Within r2SCAN+rVV10 on r2SCAN geometries, the recoil ejection of AlCl from the surface of initially clean Al(111) with 7.3 Cl atoms added per nm² (kick along the outward normal to the group fragment of 1 Al and 1 Cl as a whole with ligands that it shared with its neighbours, which has 8 Al-Al and 1 Cl-Al bonds to the surface and whose Al lies 5.72 Å below the highest atom, 0.83 nm² cell at 0 K) (remark: the same calculation in r2SCAN missed its lab check on differences between elements' cohesive energies) is found to have a frozen-atom removal energy (to take neutral fragment of 1 Al and 1 Cl far away with every atom frozen) of 2.95 eV.

The recoil ejection of MoCl from the surface of initially bare Mo(110), then modified (added Cl: 1.2 per nm²) (kick along the outward normal to the group MoCl as a whole with ligands that it shared with its neighbours, which has 10 Mo-Mo and 2 Cl-Mo bonds to the surface and whose Mo lies 1.92 Å below the highest atom, 0.84 nm² cell at 0 K) was studied in DFT (r2SCAN) (remark: this method missed its lab check on differences between elements' cohesive energies), where its frozen-atom removal energy (to take neutral MoCl far away with every atom frozen) equals 8.23 eV.

The recoil ejection of H from the surface of bare p(2×2) buckled-dimer (100) surface of germanium modified by adding 3.1 HF per square nanometer (momentum imparted along the outward normal to H lying 0.12 Å below the uppermost atom and held to the surface by 1 H-Ge bond, 1.28 nm² surface cell at 0 K) was studied in DFT (r2SCAN) (remark: this method missed its lab check on differences between elements' cohesive energies), where its frozen-atom removal energy (to take neutral H far away with every atom frozen) equals 3.15 eV.

The recoil ejection of H from the surface of GaN(10-10), with one F on each top Ga and one H on each top N (kick along the outward normal to the H atom, which has 1 H-N bond to the surface and lies 0.65 Å below the highest atom, 0.99 nm² cell at 0 K) was studied in RPBE on r2SCAN geometries (remark: not checked against measurements), where its frozen-atom removal energy (to take neutral H far away with every atom frozen) equals 4.93 eV.

The recoil ejection of Cl from the surface of aminated monoclinic HfO2(001), with 3.8 bridging NH2 and 3.8 bridging OH per nm², then modified (added HCl: 0.9 per nm²) (momentum imparted along the outward normal to Cl lying 0.25 Å below the uppermost atom and held to the surface by 1 Cl-Hf bond, 1.06 nm² surface cell at 0 K) was studied in r2SCAN+rVV10 on r2SCAN geometries (remark: not checked against measurements), where its frozen-atom removal energy (to take neutral Cl far away with every atom frozen) equals 5.67 eV.

The recoil ejection of MoO from the surface of monolayer of MoS2, then modified (S replaced by O: 8.6 per nm²) (kick along the outward normal to the group MoO as a whole with ligands that it shared with its neighbours, which has 3 Mo-S, 2 Mo-O and 2 O-Mo bonds to the surface and whose Mo lies 1.63 Å below the highest atom, 1.40 nm² cell at 0 K) was studied in r2SCAN+rVV10 on r2SCAN geometries (remark: not checked against measurements), where its frozen-atom removal energy (to take neutral MoO far away with every atom frozen) equals 14.83 eV.

The recoil ejection of Si2HCl3 from the surface of bare p(2×2) buckled-dimer (100) surface of silicon modified by adding 6.8 HCl per square nanometer (entire Si2HCl3 fragment knocked perpendicularly away from the surface, initially held by 2 Si–Si bonds with its Si atom 3.16 Å lower than the highest atom, lateral cell area 1.18 nm², 0 K) was studied in RPBE on r2SCAN geometries (remark: the same calculation in r2SCAN missed its lab check on differences between elements' cohesive energies), where its frozen-atom removal energy (to take neutral Si2HCl3 far away with every atom frozen) equals 3.99 eV.

Within HSE06 on r2SCAN geometries, the recoil ejection of F from the surface of initially bare diamond(100), with symmetric dimers (2×1), then modified (added F: 7.9 per nm²) (F recoil perpendicular to and away from the surface, outermost site, 1 F–C surface bond, cell area 1.01 nm², 0 K) (remark: the same calculation in r2SCAN missed its lab check on differences between elements' cohesive energies) is found to have a frozen-atom removal energy (to take neutral F far away with every atom frozen) of 5.03 eV.

Within HSE06 on r2SCAN geometries, the recoil ejection of H2O from the surface of amorphous InGaZnO4 loaded with 6.0 nm⁻² HCl, starting from the bare surface (T = 0 K, supercell area 1.16 nm², outward normal recoil of the whole H2O species, with its O atom 1.87 Å deeper than the topmost atom and 1 O–Ga bond to the surface) (remark: not checked against measurements; a learned potential made the glass) is found to have a frozen-atom removal energy (to take neutral H2O far away with every atom frozen) of 2.61 eV.

The recoil ejection of Mg from the surface of initially bare MgO(100), then modified (O replaced by 2 F: 5.7 per nm²) (kick along the outward normal to the Mg atom, which has 3 Mg-O and 2 Mg-F bonds to the surface and lies 2.27 Å below the highest atom, 1.41 nm² cell at 0 K) was studied in r2SCAN+rVV10 on r2SCAN geometries (remark: not checked against measurements), where its frozen-atom removal energy (to take neutral Mg far away with every atom frozen) equals 11.75 eV.

Within DFT (r2SCAN), the recoil ejection of AlF from the surface of fluorinated α-Al2O3(0001), with 15.3 bridging F per nm², then modified (O replaced by 2 F: 2.9 per nm²) (kick along the outward normal to the group AlF as a whole, which has 5 Al-F bonds to the surface and whose Al lies 1.35 Å below the highest atom, 1.37 nm² cell at 0 K) (remark: not checked against measurements) is found to have a frozen-atom removal energy (to take neutral AlF far away with every atom frozen) of 13.89 eV.

Within HSE06 on r2SCAN geometries, the recoil ejection of ZrCl3 from the surface of monoclinic ZrO2 (-111) slab, initially bare and then modified by exchanging O for 2 Cl (5.3 per nm²) (1.33 nm² cell, 0 K, initial velocity along the outward normal given to the whole ZrCl3 unit, which is anchored by 3 Zr-Cl bonds and whose Zr sits 1.59 Å below the top atom) (remark: not checked against measurements) is found to have a frozen-atom removal energy (to take neutral ZrCl3 far away with every atom frozen) of 6.03 eV.

Within DFT (r2SCAN), the recoil ejection of F from the surface of initially bare cubic TaN(100), then modified (added F: 10.4 per nm²) (kick along the outward normal to the F atom, which has 1 F-Ta bond to the surface and is outermost, 0.77 nm² cell at 0 K) (remark: not checked against measurements; r2SCAN probably overstates the slab's magnetism) is found to have a frozen-atom removal energy (to take neutral F far away with every atom frozen) of 5.90 eV.

Within DFT (r2SCAN), the recoil ejection of Si from the surface of α-cristobalite SiO2(101) with 4.9 F per nm², then modified (O replaced by 2 F: 0.6 per nm²) (kick along the outward normal to the Si atom and not to its ligands, which has 2 Si-O and 2 Si-F bonds to the surface or its ligands and lies 1.00 Å below the highest atom, 1.63 nm² cell at 0 K) (remark: not checked against measurements) is found to have a frozen-atom removal energy (to take neutral Si far away with every atom frozen) of 22.98 eV.

Within r2SCAN+rVV10 on r2SCAN geometries, the recoil ejection of NH from the surface of AlN(10-10) fully terminated with OH on the top Al atoms and H on the top N atoms, one per atom (0.93 nm² cell, 0 K, initial velocity along the outward normal given to the whole NH unit, which is anchored by 3 N-Al bonds and whose N sits 2.25 Å below the top atom) (remark: not checked against measurements) is found to have a frozen-atom removal energy (to take neutral NH far away with every atom frozen) of 8.10 eV.

The recoil ejection of SiH from the surface of Si0.5Ge0.5(100)-(2×1) with one H on each dimer atom, then O added at 0.8 per nm² (kick along the outward normal to the group SiH as a whole, which has 1 Si-Si, 1 Si-Ge and 1 Si-O bonds to the surface and whose Si lies 1.38 Å below the highest atom, 1.22 nm² cell at 0 K) was studied in r2SCAN+rVV10 on r2SCAN geometries (remark: not checked against measurements), where its frozen-atom removal energy (to take neutral SiH far away with every atom frozen) equals 8.40 eV.

Within HSE06 on r2SCAN geometries, the recoil ejection of ZnF from the surface of wz-ZnO(10-10) (bare, then O exchanged for 2 F, 6.0/nm²) (Zn at z_top − 0.75 Å (z_top = highest atom), ZnF kicked as one unit along the outward normal with its shared ligands, bonded to the surface via 1 Zn-O, 2 Zn-F and 1 F-Zn, A = 1.34 nm², T = 0 K) (remark: not checked against measurements) is found to have a frozen-atom removal energy (to take neutral ZnF far away with every atom frozen) of 8.48 eV.

Within r2SCAN+rVV10 on r2SCAN geometries, the recoil ejection of O from the surface of W(110)-(2×1)-O, 0.5 ML O in threefold hollow sites (PKA: outermost O, 3 O-W bonds to the surface, polar angle 50° from the outward normal, random unblocked azimuth, 1.13 nm² cell, 0 K) (remark: the same calculation in r2SCAN missed its lab check on differences between elements' cohesive energies) is found to have a frozen-atom removal energy (to take neutral O far away with every atom frozen) of 7.50 eV.

Within r2SCAN+rVV10 on r2SCAN geometries, the recoil ejection of Ti from the surface of clean TiN(100) surface after addition of 22.4 O/nm² (Ti atom 2.15 Å below the topmost atom, with 5 Ti-O bonds to the surface, recoil along the outward surface normal, 0.71 nm² cell, 0 K) (remark: not checked against measurements; the free atom's calculated spin isn't the real one's) is found to have a frozen-atom removal energy (to take neutral Ti far away with every atom frozen) of 14.82 eV.

The recoil ejection of I from the surface of initially clean Cu(111) with 6.1 I atoms added per nm² (momentum imparted along the outward normal to the topmost atom, I, held to the surface by 3 I-Cu bonds, 0.66 nm² surface cell at 0 K) was studied in r2SCAN+rVV10 on r2SCAN geometries (remark: the same calculation in r2SCAN missed its lab check on differences between elements' cohesive energies), where its frozen-atom removal energy (to take neutral I far away with every atom frozen) equals 3.16 eV.

The recoil ejection of As from the surface of uncovered In0.5Ga0.5As(110) substrate (kick 25° from the outward normal at a random open azimuth to the As atom, which has 2 As-In and 1 As-Ga bonds to the surface and is outermost, 1.46 nm² cell at 0 K) was studied in RPBE on r2SCAN geometries (remark: not checked against measurements), where its frozen-atom removal energy (to take neutral As far away with every atom frozen) equals 4.52 eV.

The recoil ejection of S from the surface of GaAs(100)-(2×2), ending in As-S pairs (surface-normal outward recoil, S with 2 S-Ga / 1 S-As bonds to the surface, 0.35 Å below the topmost atom, lateral cell 1.28 nm², 0 K) was studied in PBEsol on r2SCAN geometries (remark: not checked against measurements), where its frozen-atom removal energy (to take neutral S far away with every atom frozen) equals 6.23 eV.

The recoil ejection of O from the surface of bare bixbyite Y2O3(111) (momentum imparted along the outward normal to the topmost atom, O, held to the surface by 3 O-Y bonds, 1.94 nm² surface cell at 0 K) was studied in PBEsol on r2SCAN geometries (remark: not checked against measurements), where its frozen-atom removal energy (to take neutral O far away with every atom frozen) equals 9.88 eV.